DFT (PBEsol) predicts that Ru_6 on tetragonal W<sub>2</sub>N (β-Mo<sub>2</sub>N type), clean (001) surface (lowest flat-lying form) (remark: the surface is metastable, as it has a lower form; the flat form isn't level) has a d<sub>min</sub>(Ru-Ru) in the cluster of 2.43 Å, a distance to the nearest surface N atom of 1.93 Å, a cluster charge by Bader (QTAIM) partitioning of -2.09 e, a Σm_Hirshfeld over the cluster atoms (spin only) of 0.0 μB and a metal–support adhesion energy of the whole cluster, with the free cluster held in its adsorbed shape (positive if bound) of 25.19 eV.
r2SCAN+rVV10 predicts that Ru_3 cluster supported on a MoS<sub>2</sub> monolayer (lowest flat-lying form) has a d<sub>min</sub>(Ru-Ru) in the cluster of 2.77 Å, a distance to the nearest surface S atom of 2.14 Å, a cluster charge by Bader (QTAIM) partitioning of 0.78 e, a Σm_Hirshfeld over the cluster atoms (spin only) of 0.0 μB and a metal–support adhesion energy of the whole cluster, with the free cluster held in its adsorbed shape (positive if bound) of 6.16 eV.
r2SCAN+rVV10 gives Ru6 cluster on Mo(110) (lowest flat-lying form) a d<sub>min</sub>(Ru-Ru) in the cluster of 2.79 Å, a distance to the nearest surface Mo atom of 2.34 Å, a cluster charge by Bader (QTAIM) partitioning of -3.24 e, a Σm_Hirshfeld over the cluster atoms (spin only) of 0.0 μB and a metal–support adhesion energy of the whole cluster, with the free cluster held in its adsorbed shape (positive if bound) of 30.52 eV.
r2SCAN+rVV10 gives Ru_4 cluster on graphene (lowest flat-lying form) a d<sub>min</sub>(Ru-Ru) in the cluster of 2.25 Å, a distance to the nearest surface C atom of 2.17 Å, a cluster charge by Bader (QTAIM) partitioning of 0.80 e, a Σm_Hirshfeld over the cluster atoms (spin only) of 0.0 μB and a metal–support adhesion energy of the whole cluster, with the free cluster held in its adsorbed shape (positive if bound) of 1.70 eV.
r2SCAN+rVV10 gives Ru2/H-Si(110), with one H on every top Si atom (lowest form found, including any reaction with the surface) (remark: it reacts with the surface, and a lower structure may well be missing) a d<sub>min</sub>(Ru-Ru) in the cluster of 2.80 Å, a distance to the nearest surface H atom of 1.59 Å, a Σm_Hirshfeld over the cluster atoms (spin only) of 0.0 μB and a metal–support adhesion energy of the whole cluster, with the free cluster held in its adsorbed shape (positive if bound) of 8.42 eV.
DFT (PBEsol) gives Ru_6/RuAl(110) (clean surface) (lowest heaped or upright form) a d<sub>min</sub>(Ru-Ru) in the cluster of 2.37 Å, a distance to the nearest surface Ru atom of 2.37 Å, a cluster charge by Bader (QTAIM) partitioning of -1.87 e, a Σm_Hirshfeld over the cluster atoms (spin only) of 0.0 μB and a metal–support adhesion energy of the whole cluster, with the free cluster held in its adsorbed shape (positive if bound) of 17.52 eV.
r2SCAN+rVV10 predicts that a 6-atom Ru cluster on bare CoSi<sub>2</sub>(111), ending in a Si-Co-Si trilayer (lowest flat-lying form) (remark: the flat form isn't level) has a d<sub>min</sub>(Ru-Ru) in the cluster of 2.47 Å, a distance to the nearest surface Si atom of 2.31 Å, a cluster charge by Bader (QTAIM) partitioning of -3.08 e, a Σm_Hirshfeld over the cluster atoms (spin only) of 3.9 μB and a metal–support adhesion energy of the whole cluster, with the free cluster held in its adsorbed shape (positive if bound) of 25.62 eV.
r2SCAN+rVV10 predicts that Ru_4/ZrN(100) (clean surface) (lowest heaped or upright form) has a d<sub>min</sub>(Ru-Ru) in the cluster of 2.43 Å, a distance to the nearest surface N atom of 1.99 Å, a cluster charge by Bader (QTAIM) partitioning of -1.72 e, a Σm_Hirshfeld over the cluster atoms (spin only) of 3.5 μB and a metal–support adhesion energy of the whole cluster, with the free cluster held in its adsorbed shape (positive if bound) of 10.91 eV.
r2SCAN+rVV10 gives Ru_2 cluster supported on a MoSe<sub>2</sub> monolayer (lowest heaped or upright form) a d<sub>min</sub>(Ru-Ru) in the cluster of 2.28 Å, a distance to the nearest surface Se atom of 2.40 Å, a cluster charge by Bader (QTAIM) partitioning of 0.26 e, a Σm_Hirshfeld over the cluster atoms (spin only) of 4.9 μB and a metal–support adhesion energy of the whole cluster, with the free cluster held in its adsorbed shape (positive if bound) of 2.16 eV.
r2SCAN+rVV10 predicts that Ru_6 cluster supported on a WS<sub>2</sub> monolayer (lowest flat-lying form) (remark: the flat form isn't level) has a d<sub>min</sub>(Ru-Ru) in the cluster of 2.46 Å, a distance to the nearest surface S atom of 2.16 Å, a cluster charge by Bader (QTAIM) partitioning of 1.05 e, a Σm_Hirshfeld over the cluster atoms (spin only) of 1.6 μB and a metal–support adhesion energy of the whole cluster, with the free cluster held in its adsorbed shape (positive if bound) of 6.50 eV.
DFT (PBEsol) predicts that Ru5 cluster adsorbed on the bare theta-TaN(0001) surface with Ta termination (lowest heaped or upright form) has a d<sub>min</sub>(Ru-Ru) in the cluster of 2.32 Å, a distance to the nearest surface Ta atom of 2.40 Å, a cluster charge by Bader (QTAIM) partitioning of -2.77 e, a Σm_Hirshfeld over the cluster atoms (spin only) of 0.0 μB and a metal–support adhesion energy of the whole cluster, with the free cluster held in its adsorbed shape (positive if bound) of 20.38 eV.
r2SCAN+rVV10 gives Ru5 cluster on Cu(100) (lowest heaped or upright form) (remark: its magnetic state differs between methods) a d<sub>min</sub>(Ru-Ru) in the cluster of 2.43 Å, a distance to the nearest surface Cu atom of 2.55 Å, a cluster charge by Bader (QTAIM) partitioning of -0.05 e, a Σm_Hirshfeld over the cluster atoms (spin only) of 6.9 μB and a metal–support adhesion energy of the whole cluster, with the free cluster held in its adsorbed shape (positive if bound) of 10.79 eV.